| Crystal | Symmetry | Functional | Remark | Energy of mixing from TiPdSn and ZrPdSn in the F-43m structure [meV/atom] |
|---|---|---|---|---|
| Pd2Sn2TiZr | P-4m2, #115 | PBE | doubtful: it includes the strain energy of another functional's geometry | 11.51 |
| Pd4Sn4Ti3Zr | P-43m, #215 | RPBE | doubtful: it includes the strain energy of another functional's geometry | 7.879 |